amorphous Hf2Si2O5N2, reaction Si-N + HBr → Si-Br + H-N of one molecule with one Si-N bond, at one 1.69 Å bond picked for a low transition state, with the attacked Si bonded to 3 O and 1 N, and the leaving N to 1 Si and 3 Hf at angles of 95°, 97° and 138° to the bond | r2SCAN+rVV10 (remark: this method missed its lab check on reaction energies; a learned potential made the glass; the search is unsure in glasses with a metal; the molecule splits at another bond first; the attacked bond doesn't fully break) | Gibbs energy of reaction Δ<sub>r</sub>G (25 °C, all partial pressures 1 bar): 0.63 eV | Gibbs energy of reaction Δ<sub>r</sub>G (400 °C, all partial pressures 1 bar): 1.21 eV | Gibbs energy of reaction Δ<sub>r</sub>G (900 °C, all partial pressures 1 bar): 1.95 eV